4H-SiC, V_Si center, 4H polytype, charge -3, spin 1/2, on the quasi-cubic site of Si, about Cs symmetry, nucleus: C with 3 Si at 1.78 to 1.79 Å, 3.39 Å from the atom with the most spin by HSE (remark: rough, as it's sensitive to the k-mesh) -> principal ¹³C hyperfine coupling constant of smallest magnitude 1.66 MHz, intermediate-magnitude principal value of the ¹³C hyperfine tensor 1.78 MHz, largest-magnitude principal value of the ¹³C hyperfine tensor 7.07 MHz, core-polarization correction to the ¹³C Fermi-contact hyperfine coupling -1.64 MHz